Calculated properties

1. cubic BaSrZrTiO6 (space group F-43m): DFT (PBEsol) (remark: doubtful: the cell and its end members may not have kept one structure) mixing energy relative to Ba2ZrTiO6 and Sr2ZrTiO6 in the Fm-3m structure 4.730 meV atom⁻¹